Simulation summary

Task: estimate the r2SCAN meta-GGA result for neutral antisite Ge on the In sublattice (Ge_In) in Ge₂InSr₅ [No. 69] (32-atom cell).
Answer: mean outward shift of the defect site's first shell of neighbours -0.109 Å and largest shift of a host atom 0.165 Å

Q: What does MS-PBEl give for AgAs₂Cs₄Cu [No. 12]?
A: The volume is 38.2 Å³/atom.

Q: What does MACE-MPA-0 (machine-learned potential) give for AgAuSr [No. 187]?
A: The shear modulus (Hill average) is 13.86 GPa, the Young's modulus (Hill average) is 37.12 GPa, the elastic constant C11 is 72.63 GPa, the elastic constant C12 is 52.95 GPa, the elastic constant C13 is 21.18 GPa and the elastic constant C33 is 41.53 GPa.

Task: estimate the r2SCAN meta-GGA result for CsK2OCl [P4/mbm].
Answer: bulk modulus 20 GPa

Task: estimate the HSE06 hybrid DFT result for HgZnSeTe [P-4m2].
Answer: theoretical widest gap near the Fermi level 0.720 eV and theoretical gap between filled and empty levels 0.720 eV

Task: estimate the v2-sregTM result for RuTa(110) [No. 65] (9.0 Å film).
Answer: density of states within about 0.2 eV of the Fermi level 0.593 states/eV per atom

Task: estimate the PET-MAD-S 1.6 (machine-learned potential) result for AgCuMg [No. 129].
Answer: shear modulus (Hill average) 29.32 GPa, Young's modulus (Hill average) 77.59 GPa, elastic constant C11 94.01 GPa, elastic constant C12 66.20 GPa, elastic constant C13 66.70 GPa and elastic constant C33 76.82 GPa

Task: estimate the DFT (PBEsol) result for Mn(111) [No. 223] (6.6 Å film) (remark: doubtful).
Answer: net moment 0.74 μB/atom

Task: estimate the SevenNet-l3i5 (machine-learned potential) result for Li₄OS [No. 123].
Answer: volume 11.8 Å³/atom

Task: estimate the HSE06 hybrid DFT result for Cu₂SnTe₃ [No. 8].
Answer: density of states within about 0.4 eV of the Fermi level 0.049 states/eV per atom

Q: What does DFT-LDA give for AsGeNSr₂(010) [No. 11] (3.9 Å film)?
A: The theoretical smallest direct gap is 0.753 eV.

Task: estimate the optB86b-vdW result for MoTaW₂ [No. 44].
Answer: density of states within about 0.2 eV of the Fermi level 0.387 states/eV per atom and mean Fermi velocity 7.843 10⁵ m/s

Q: What does r2SCAN meta-GGA give for ClNU(100) [No. 129] (15.3 Å film) (remark: doubtful)?
A: The work function is 3.37 eV.

Q: What does HSE06 hybrid DFT give for a neutral vacant Ag site (Va_Ag) in AgAuIn₄ [No. 123] (24-atom cell)?
A: The density of states within about 0.4 eV of the Fermi level is 0.324 states/eV per atom.

Task: estimate the DSH result for C₂IKN₂ [No. 12].
Answer: theoretical band gap 7.86 eV

Q: What does r2SCAN+SOC give for LaMg₂Pt₂(100) [No. 139] (6.1 Å film) (remark: doubtful)?
A: The density of states within about 0.2 eV of the Fermi level is 0.310 states/eV per atom.

Task: estimate the r2SCAN+rVV10 result for a substitutional Cl impurity at the O site (Cl_O) (next to 1 Ni) in Bi₂NiO₆ [No. 136] (1 in 24).
Answer: density of states within about 0.4 eV of the Fermi level 0.091 states/eV per atom, spin polarisation near the Fermi level -18.19 %, net spin moment of the cell 7.952 μB and largest spin moment on one atom 1.655 μB

Task: estimate the rVV10 result for a substitutional vanadium impurity at the W site (next to 1 S and 5 Se) in S₃Se₅TaW₃ [No. 1] (1 in 6).
Answer: density of states within about 0.4 eV of the Fermi level 0.472 states/eV per atom

Q: What does HSE06 hybrid DFT give for neutral antisite Ru on the Ir sublattice (Ru_Ir) (site 3 of 3) in Ir₃Ru [No. 12] (32-atom cell)?
A: The density of states within about 0.4 eV of the Fermi level is 0.707 states/eV per atom.

Task: estimate the DFT-LDA result for a neutral vacant As site (Va_As) in ordered In₀.₅Ga₀.₅As₀.₅Sb₀.₅ [No. 31] (32-atom cell, from the pure elements) (remark: doubtful: it includes the strain energy of another functional's geometry).
Answer: defect formation energy 2.66 eV

Q: What does vdW-DF3-opt2 give for Al₃RhSn₂Y₃(101̄0) [No. 189] (12.4 Å film)?
A: The work function is 3.59 eV.

Q: What does HSE06 hybrid DFT give for Na substituting for Ca in a sheet of CaTlBr3 (1 in 6) (remark: doubtful)?
A: The electron affinity is 5.65 eV.

Q: What does DFT-LDA give for AuCo₃Sn₂(101̄0) [No. 164] (14.9 Å film)?
A: The work function is 4.57 eV.

Task: estimate the HSE06 hybrid DFT result for O₆S₂SeYb₆ [No. 162].
Answer: onset of strong absorption (10 per μm) 5.538 eV, reflectance at 589 nm 13.80 %, refractive index at 589 nm 2.182, extinction coefficient at 589 nm 0.000, refractive index at 193 nm 2.748 and extinction coefficient at 193 nm 0.770